When BaFe2O8P2 in P1, No. 1 is calculated with r2SCAN+U, the rms displacement along one axis at 0 K (O) is 0.057 Å.
We ran r2SCAN+U on cobalt iron oxide (Co3FeO8) in Cc, No. 9 and found that its rms displacement along one axis at 0 K (Co) is 0.034 Å, its rms displacement along one axis at 0 K (Fe) is 0.038 Å and its rms displacement along one axis at 0 K (O) is 0.052 Å.